Calculated properties

amorphous SiO2 with 4.1 OH per nm², reaction (O)2Si(OEt)2* + H2O → (O)2Si(OH)(OEt)* + EtOH (co-reactant's ligand exchange; following O-H* + Si(OEt)4 → O-Si(OEt)3* + EtOH and then O-H* + O-Si(OEt)3* → (O)2Si(OEt)2* + EtOH; the grafted Si is bonded to two O of the surface), 1.45 nm² cell by r²SCAN+rVV10 (remark: not checked against measurements; one patch of a glass that a learned potential made) => initial-state adsorption energy ΔE_ads (negative if energetically favourable) -0.51 eV, reaction energy from separated reactants to separated products 0.27 eV, final-state energy with the by-product desorbed, referenced to the isolated reactants (best site found) 0.01 eV, relative energy of the adsorbed product state before desorption (separated reactants = 0) -0.45 eV, gaseous product desorption energy 0.72 eV